First-principles data

formula & symmetry & functional & remark & result \\
\hline
Ba2SbO2SI & P2_1/m, no. 11 & r2SCAN + SOC & - & valence-band spin splitting 0.00 meV; linear spin-splitting coefficient for holes 0.00 eV Å; conduction-band spin splitting Δ_c 0.00 meV; spin-splitting strength α in the conduction band 0.00 eV Å \\
La2Au3Zn & Fmmm, no. 69 & r2SCAN & - & electronic density of states at the Fermi level N(E_F) 0.67 per eV per atom \\
La6NiAs2 & P-62m, no. 189 & r2SCAN+rVV10 & - & product of resistivity and electron mean free path along the least favourable axis 39.6 ×10⁻¹⁶ Ω m² \\
Ba2PdGaAl6 & R-3m, no. 166 & r2SCAN & - & magnitude of the Pd quadrupole coupling constant 5.15 MHz; highest pure quadrupole resonance frequency of palladium 1.53 MHz; zz component of the Ga electric-field-gradient tensor in its principal axis system -1.07 ×10²¹ V/m²; (V_xx − V_yy)/V_zz at the Ga site 0.06; magnitude of the Ga quadrupole coupling constant 4.44 MHz; highest pure quadrupole resonance frequency of gallium 2.22 MHz \\
Hf2Co2Ir2ZnAl & P-4m2 & r2SCAN & metallic, and in good metals electrons carry most of the heat & Pugh's ratio B/G 2.46; speed of sound (longitudinal) 4.69 km s⁻¹; v_t 2.41 km s⁻¹; Debye velocity 2.70 km s⁻¹; θ_D 327 K; minimum lattice thermal conductivity 0.88 W/m·K \\
LiEuGdSe3 & C2/m, no. 12 & r2SCAN+rVV10 & - & volume 24.8 Å3/atom \\
Rh2PdSn2 & P4/mbm, no. 127 & r2SCAN & - & ω_p 4.27 eV; RMS Fermi velocity 5.68 ×10⁵ m/s; electrical resistivity times electron MFP 16.3 ×10⁻¹⁶ Ω m²; lowest plasma frequency ω_p 3.87 eV; max. plasma freq. 4.96 eV; ρ × λ (best axis) 12.2 ×10⁻¹⁶ Ω m² \\
CuInW2O8 & C2/c, no. 15 & r2SCAN & - & Pugh's ratio B/G 2.58; speed of sound (longitudinal) 5.07 km s⁻¹; v_t 2.56 km s⁻¹; Debye velocity 2.87 km s⁻¹; θ_D 378 K; minimum lattice thermal conductivity 1.1 W/m·K \\
braunite Mn7SiO12 & - & r2SCAN+U & - & computed hydrostatic deformation potential of the lowest direct gap (dE/d ln V) -0.96 eV; fractional change in magnetic moment per fractional change in volume 0.20; incompressibility K 183 GPa \\
Sr3HoRhO6 & R-3c, no. 167 & r2SCAN & 4f levels left out & slope of E_g versus pressure 14.9 meV/GPa; computed slope of E_g versus the natural logarithm of volume -1.77 eV; computed hydrostatic deformation potential of the lowest direct gap (dE/d ln V) -2.05 eV; incompressibility K 118 GPa \\
AlGe & Cmc21 & r2SCAN & - & Al 3p electron count per atom (filled states) 1.8; occupied Al 3p band center relative to the Fermi level -4.03 eV; Ge 4s electron count per atom (filled states) 1.3; occupied Ge 4s band center relative to the Fermi level -8.40 eV; Ge 4p electron count per atom (filled states) 2.9; occupied Ge 4p band center relative to the Fermi level -2.74 eV \\
CaPd4GaSn2 & R-3m & r2SCAN & metallic, and in good metals electrons carry most of the heat & Pugh's ratio B/G 3.00; speed of sound (longitudinal) 3.59 km s⁻¹; v_t 1.73 km s⁻¹; Debye velocity 1.94 km s⁻¹; θ_D 217 K; minimum lattice thermal conductivity 0.55 W/m·K \\
ScNiRuZn & F-43m, no. 216 & r2SCAN & - & average volume of scandium atoms by Bader partitioning 9.6 Å^3; average volume of nickel atoms by Bader partitioning 14.7 Å^3; average volume of ruthenium atoms by Bader partitioning 19.5 Å^3; average volume of zinc atoms by Bader partitioning 12.7 Å^3 \\
LaCuAlSi2 & I-4m2, no. 119 & r2SCAN & - & zz component of the La electric-field-gradient tensor in its principal axis system 5.23 ×10²¹ V/m²; (V_xx − V_yy)/V_zz at the La site 0.00; magnitude of the La quadrupole coupling constant 26.1 MHz; highest pure quadrupole resonance frequency of lanthanum 5.59 MHz; zz component of the Cu electric-field-gradient tensor in its principal axis system -1.98 ×10²¹ V/m²; (V_xx − V_yy)/V_zz at the Cu site 0.00 \\
Sr3Th3PuN8 & R-3m, no. 166 & r2SCAN shifted to the HSE06 gap & - & refractive index n (λ → ∞) 2.47; high-frequency relative permittivity 6.09; RI at 589 nm 2.67; zero-frequency electronic birefringence Δn(0) 0.262; Δn at 589 nm 0.369; direct optical absorption onset E_onset at 1 μm⁻¹ 2.42 eV \\
MoIr3 & Pmmn, no. 59 & r2SCAN & - & enthalpy of formation -0.33 eV atom⁻¹ \\
C8H16BaN4O9S2 & P-1, no. 2 & r2SCAN+rVV10 & - & m_h* (DOS) 5.9 m_e; effective DOS N_v (T = 300 K) 3.6e+20 cm^-3; VB1–VB2 splitting 0.02 eV \\
Y6Ag5Sb & Immm, no. 71 & r2SCAN & - & product of resistivity and electron mean free path along the least favourable axis 28.0 ×10⁻¹⁶ Ω m² \\
AgHfVO5 & C2/c & r2SCAN & - & average net Bader charge per Ag atom 0.72 e; average net Bader charge per Hf atom 2.77 e; average net Bader charge per V atom 2.29 e; average net Bader charge per O atom -1.16 e \\
BaCu5GaP2 & P4/mmm, no. 123 & r2SCAN & - & reflectance trough wavelength 420 nm; reflectivity at the dip wavelength 36 % \\
Mg3Ta2Al18 & Fd-3m, no. 227 & r2SCAN & - & 11 component of the elastic stiffness tensor in Voigt notation 164 GPa; 12 component of the elastic stiffness tensor in Voigt notation 58.6 GPa; 44 component of the elastic stiffness tensor in Voigt notation 70.1 GPa \\
Y2Nb4Ga3C3 & C2/c, no. 15 & r2SCAN & - & occupied Ga 4p band center relative to the Fermi level -2.95 eV; C 2p electron count per atom (filled states) 3.1; occupied C 2p band center relative to the Fermi level -3.91 eV \\
Hg·NH3 & Aem2, no. 39 & r2SCAN+rVV10 & - & volume-normalized absorption cross section of a small nanosphere in water (400–700 nm) 9.0 μm²/μm³; volume-normalized absorption cross section of a small nanosphere in water (700–1350 nm) 3.4 μm²/μm³ \\
LaYPd5Ge2 & P4/mmm & r2SCAN & - & average net Bader charge per La atom 1.49 e; average net Bader charge per Y atom 1.83 e; average net Bader charge per Pd atom -0.59 e; average net Bader charge per Ge atom -0.18 e \\